Calculated properties

formula & symmetry & functional & modulus of rigidity [GPa] & Young's modulus (Y) [GPa] & experiment \\
\hline
tetragonal Ba$_{4}$Bi$_{2}$Te & I$\bar{4}$2d & r2SCAN+rVV10 & 18 & 45 & - \\
tetragonal FeCo$_{2}$Si$_{6}$ & I4/mmm & DFT (r2SCAN) & 63 & 169 & - \\
triclinic Bi$_{8}$Fe$_{5}$Cr$_{3}$O$_{24}$ & P1 & r2SCAN+U & 57 & 148 & - \\
orthorhombic Pb$_{2}$Ga$_{4}$SiO$_{10}$ & Fdd2 & DFT (r2SCAN) & 17 & 41 & - \\
Sr2TiVO6 & I4/mmm & r2SCAN+U & 104 & 263 & - \\
trigonal Ti$_{2}$Ag$_{5}$C & P$\bar{3}$m1 & DFT (r2SCAN) & 42 & 111 & - \\
tetragonal Sc$_{2}$TiNb$_{2}$In & P4/mmm & DFT (PBEsol) & 35 & 93 & - \\
CaCuPt2O6 & C2/m & r2SCAN+U & 50 & 128 & - \\
In8SbP7 & P3m1 & r2SCAN+rVV10 & 31 & 81 & - \\
tetragonal LiBe$_{2}$BO$_{4}$ & I$\bar{4}$ & DFT (r2SCAN) & 140 & 344 & - \\
monoclinic ZrSe$_{3}$ & P2$_{1}$/m & r2SCAN+rVV10 & 23 & 56 & - \\
tetragonal Na$_{4}$RhH$_{4}$ & I4/m & DFT (r2SCAN) & 12 & 31 & - \\
trigonal Rb$_{3}$B$_{3}$C$_{12}$N$_{3}$H$_{2}$ & P321 & DFT (r2SCAN) & 62 & 150 & - \\
monoclinic Sr$_{3}$GeS$_{2}$ & C2/m & r2SCAN+rVV10 & 28 & 70 & - \\
BaSrMg2Zn2P4 & P-3m1 & r2SCAN+rVV10 & 45 & 109 & - \\
cubic Nd$_{7}$ThB$_{48}$ & Pm$\bar{3}$m & DFT (r2SCAN) & 122 & 300 & - \\
orthorhombic Ba$_{2}$Ni$_{3}$N$_{2}$ & Cmce & DFT (r2SCAN) & 27 & 74 & - \\
LiSbP2S6 & #146 & DFT (r2SCAN) & 8 & 22 & - \\
rhombohedral NaLaCd$_{2}$Te$_{2}$S$_{2}$ & R$\bar{3}$m & r2SCAN+rVV10 & 15 & 40 & - \\
cubic SiO$_{2}$ & Ia$\bar{3}$ & DFT (r2SCAN) & 50 & 113 & SiO2 (amorphous, fused quartz): Young's modulus = 73.1 GPa; SiO2 (amorphous, silica glass): shear modulus = 31.2 GPa \\
trigonal Nb$_{3}$TeBr$_{3}$Cl$_{4}$ & P3m1 & r2SCAN+D4 & 14 & 35 & - \\
trigonal Fe$_{2}$Ga & P$\bar{3}$m1 & DFT (r2SCAN) & 69 & 181 & - \\
tetragonal Rb$_{16}$PdGe$_{7}$Cl$_{46}$ & I4/mmm & r2SCAN+rVV10 & 10 & 26 & - \\
trigonal Ta$_{4}$Be$_{2}$C$_{5}$ & P$\bar{3}$m1 & DFT (r2SCAN) & 230 & 552 & - \\